DFT results

Crystal	Case	Functional	Closest tantalum–indium distance, charge state +2 [Å]
InSb	interstitial Ta atom (Ta_i)	r2SCAN+rVV10	3.01